Computed values

[DFT-r2SCAN] Zn2Hg2CdS5 (R3m, #160): volume = 23 Å³ per atom
[DFT-HSE06] Mo3TaTi(010) surface (Fmm2, #42), 6.8 Å thick layer (remark: doubtful: it includes the strain energy of another functional's geometry): surface energy per unit area = 2.8 J/m2